First-principles data

| compound | space group | case | method | remark | result |
|---|---|---|---|---|---|
| tungsten tin selenide WSnSe₄ | P3m1, No. 156 | - | rev-vdW-DF2 | - | D(E) averaged from about 0.2 eV below to about 0.2 eV above EF 0.293 states/eV per atom |
| chromium manganese oxide CrMnO₄ | Cmmm, No. 65 | - | DFT-PBE | - | D(E) averaged from about 0.2 eV below to about 0.2 eV above EF 0.310 states/eV per atom; spin polarization around the Fermi energy -77.31 %; largest local magnetic moment (spin contribution) 2.233 Bohr magnetons |
| Ti-W-Co-Cu compound Ti₂W₂CoCu₃ | I4mm, No. 107 | - | LDA (VWN) | - | D(E) averaged from about 0.2 eV below to about 0.2 eV above EF 0.869 states/eV per atom |
| InSn2N | P63/mmc | - | WC | doubtful: the k-mesh, or the interpolation on it, may be too coarse | D(E) averaged from about 0.2 eV below to about 0.2 eV above EF 0.356 states/eV per atom |
| NiPtGeSi | Pmn2₁, No. 31 | on the lattice of IrPtGeSi | AM05 | - | D(E) averaged from about 0.2 eV below to about 0.2 eV above EF 0.354 states/eV per atom |
| copper gallium fluoride CuGaF₄ | Cmmm, No. 65 | - | DFT-PBEsol | doubtful | D(E) averaged from about 0.2 eV below to about 0.2 eV above EF 0.246 states/eV per atom |
| A15 Nb₃Pt | Pm3̄n, No. 223 | at 8 GPa | LAK | - | D(E) averaged from about 0.2 eV below to about 0.2 eV above EF 1.186 states/eV per atom |
| Cu-Zn compound Cu₃Zn₂ | R3̄m, No. 166 | - | DFT-PBE | - | D(E) averaged from about 0.2 eV below to about 0.2 eV above EF 0.263 states/eV per atom |